[r²SCAN] Ca2FeO3 (space group P-3m1): formation energy = -2.53 eV per atom
[GGA-PBEsol] BeCdS4Zn2 (space group I-42m): formation energy = -0.84 eV per atom